Computed values

Calculations on Cr4Ru [I4/m] with HSE06 hybrid DFT yield an electronic DOS in a window of about ±0.2 eV centered on the Fermi energy of 0.791 states/eV per atom. With DFT (PBEsol), we obtain for the (10-10) surface of AgAl5 [P-3m1] (9.9 Å film) an electronic DOS in a window of about ±0.2 eV centered on the Fermi energy of 0.384 states/eV per atom. With r2SCAN+SOC, we obtain for Ca3Pd4Sn2 [C2/m] (remark: doubtful) an electronic DOS in a window of about ±0.2 eV centered on the Fermi energy of 0.409 states/eV per atom. Calculations on the (010) WPt$_2$ surface [Immm, No. 71] (film 5.9 angstroms in thickness) with HSE06 hybrid DFT yield an electronic DOS in a window of about ±0.2 eV centered on the Fermi energy of 0.821 states/eV per atom. With DFT-LDA, we obtain for the (100) ZrTi$_4$Ir surface [C2/m, No. 12] (film 16.1 angstroms in thickness) an electronic DOS in a window of about ±0.2 eV centered on the Fermi energy of 1.320 states/eV per atom. With HSE06 hybrid DFT, we obtain for the (10$\bar{1}$0) Hf$_3$IrAu$_2$Al$_3$ surface [P$\bar{6}$2m, No. 189] (film 5.8 angstroms in thickness) an electronic DOS in a window of about ±0.2 eV centered on the Fermi energy of 0.512 states/eV per atom. Calculations on the (110) Nb$_5$WMn$_4$ surface [P4/mmm, No. 123] (film 8.7 angstroms in thickness) with HSE06 hybrid DFT yield an electronic DOS in a window of about ±0.2 eV centered on the Fermi energy of 0.629 states/eV per atom, a degree of spin polarisation around E$_F$ of -15.65 % and a largest local magnetic moment (spin contribution) of 3.757 Bohr magnetons. Calculations on the (001) Mg$_5$Rh$_4$Ga$_2$ surface [P$\bar{1}$, No. 2] (film 14.9 angstroms in thickness) with r2SCAN+D3(BJ)-ATM+SOC yield an electronic DOS in a window of about ±0.2 eV centered on the Fermi energy of 0.343 states/eV per atom. With DFT (PBEsol), we obtain for the (100) HfSbTe surface [Immm, No. 71] (film 7.7 angstroms in thickness) an electronic DOS in a window of about ±0.2 eV centered on the Fermi energy of 0.572 states/eV per atom. With HISS, we obtain for a (11-20) film of IrRhZn4Si2 (about 8 Å thick) an electronic DOS in a window of about ±0.2 eV centered on the Fermi energy of 0.192 states/eV per atom. Calculations on In$_2$CoNiSb$_2$ [R3m, No. 160] with HSE12 yield an electronic DOS in a window of about ±0.2 eV centered on the Fermi energy of 0.201 states/eV per atom. With r2SCAN meta-GGA, we obtain for a (010) slab of diiron carbide (Fe$_2$C) [Pbcm, No. 57] (film 9.7 angstroms in thickness) an electronic DOS in a window of about ±0.2 eV centered on the Fermi energy of 0.534 states/eV per atom, a degree of spin polarisation around E$_F$ of -30.72 % and a largest local magnetic moment (spin contribution) of 3.053 Bohr magnetons.